DFT results

Calculations on monoclinic Mg2Ge4Te2SSe3 (Cm, No. 8) with TM (remark: doubtful: it includes the strain energy of another functional's geometry) yield an energy of mixing from Mg2Ge4S3Se3 and Mg2Ge4Te3Se3 in the Cm structure of -9.434 meV/atom.